Rh2In3 (I4/mmm)
functional: r²SCAN+rVV10
net spin moment: 0.00 μB per atom

La2NiSiO6 (R-3)
functional: r2SCAN
net spin moment: 0.00 μB per atom

CaMg3O4 (P63/mmc)
functional: r2SCAN
net spin moment: 0.00 μB per atom

RbNaLiTlF6 (P21/c)
functional: r2SCAN
net spin moment: 0.00 μB per atom

Re2Al2GeSi (P4mm)
functional: r2SCAN
net spin moment: 0.00 μB per atom

LuV6S8 (P2/c)
functional: r2SCAN
net spin moment: 0.01 μB per atom

Ge2SiO6 (P42/mnm)
functional: r²SCAN+rVV10
net spin moment: 0.00 μB per atom

La3Ag4Sn4 (Immm)
functional: r2SCAN
net spin moment: 0.00 μB per atom

molybdenum trioxide (Ama2)
functional: r2SCAN
net spin moment: 0.00 μB per atom

Ba5Pt2Ga2O5 (P4/nmm)
functional: r2SCAN
net spin moment: 0.00 μB per atom

CsTi2Ir8Sb2 (Amm2)
functional: r2SCAN
net spin moment: 0.00 μB per atom

ErOF (R-3m)
functional: r2SCAN
remark: 4f moments left out
net spin moment: 0.00 μB per atom

TlTa6Se8 (P-6)
functional: r2SCAN
net spin moment: 0.00 μB per atom

NbIn4 (Im-3m)
functional: r2SCAN
remark: the magnetic order is undecided
net spin moment: 0.00 μB per atom

LiZn3InS5 (C2)
functional: r²SCAN+rVV10
net spin moment: 0.00 μB per atom

NaLiBa2B12Se2 (C2221)
functional: r2SCAN
net spin moment: 0.00 μB per atom

In2Hf7N8 (P-6m2)
functional: r2SCAN
net spin moment: 0.00 μB per atom

W2AlB2 (Pmmn)
functional: r2SCAN
net spin moment: 0.00 μB per atom

CuNiVO4 (Imma)
functional: r²SCAN+rVV10
remark: the magnetic order is undecided
net spin moment: 0.00 μB per atom

Zn4S3Cl2 (Cmc21)
functional: r²SCAN+rVV10
net spin moment: 0.00 μB per atom

In3Te4 (R-3m)
functional: r²SCAN+rVV10
net spin moment: 0.00 μB per atom

Zn8Be24PdTe31 (R3m)
functional: r2SCAN
net spin moment: 0.00 μB per atom

CsRbTe2O2F10 (P1)
functional: r2SCAN
net spin moment: 0.00 μB per atom

Sn3O4F4 (P21/c)
functional: r²SCAN+rVV10
net spin moment: 0.00 μB per atom

Ba7Ca16BeBr48 (Cm)
functional: r²SCAN0
net spin moment: 0.00 μB per atom

Zr8B6N4Te (P-6m2)
functional: r2SCAN
net spin moment: 0.00 μB per atom

Ni16Ge15Sb (Pm)
functional: r2SCAN
net spin moment: 0.00 μB per atom

Ba3Nb9O14Br (P4mm)
functional: r2SCAN
net spin moment: 0.00 μB per atom

Sn4Se7 (R-3)
functional: r²SCAN+rVV10
net spin moment: 0.00 μB per atom

Ti3Si (Pm-3m)
functional: r2SCAN
net spin moment: 0.00 μB per atom

Ti2BN (P21/m)
functional: r2SCAN
net spin moment: 0.00 μB per atom

Mg4Ru7Ge6 (Im-3m)
functional: r2SCAN
net spin moment: 0.31 μB per atom